Simulation summary

- Li6CaI8 (Fm-3m): r2SCAN+rVV10 electron effective mass 0.97 electron masses
- Rb₂Ce₂HfS₆ (#12): r2SCAN+rVV10 electron effective mass 1.30 electron masses
- CaSnSeS (#25): r2SCAN+rVV10 electron effective mass 0.17 electron masses
- Fe₂SeS₃ (#6): DFT-r2SCAN electron effective mass 1.90 electron masses
- MgTa₂N₄ (#63): DFT-r2SCAN electron effective mass 0.71 electron masses
- ScIn4Cl7 (C2/m): r2SCAN+rVV10 electron effective mass 2.90 electron masses
- ZrMo₂O₈ (#164): r2SCAN+rVV10 electron effective mass 0.99 electron masses
- Na₄SrSb₂ (#166): r2SCAN+rVV10 electron effective mass 0.14 electron masses